Computed values

F on O's site next to Mg on Hf's site in monoclinic HfO2 (P21/c) (charge 0, spin 1/2, on the O site with 3 Hf at a mean 2.08 Å, about C1 symmetry, nucleus: Hf with 7 O at 2.03 to 2.22 Å, 2.17 Å from the atom with the most spin) was studied in r2SCAN on HSE06 geometries (remark: this charge is never the stable one; the isotropic part lacks core polarization), where its isotropic ¹⁷⁷Hf hyperfine coupling a equals -19.1 MHz and its axial ¹⁷⁷Hf hyperfine coupling b (A∥ = a + 2b) equals -0.74 MHz.